DFT (r2SCAN) run on cubic Y2IrAg in Fm-3m finished: calculated band gap = 0.00 eV
r²SCAN+rVV10 run on cubic RaO in F-43m finished: volume = 28.0 Å³/atom
r²SCAN+rVV10 run on tetragonal ordered RhIn0.5Ga0.5 in P4/mmm, (001) facet finished: surface energy = 1.79 J/m2
HSEsol run on triclinic Mg6Cd6Sn12P23I in P1 finished: calculated band gap = 0.78 eV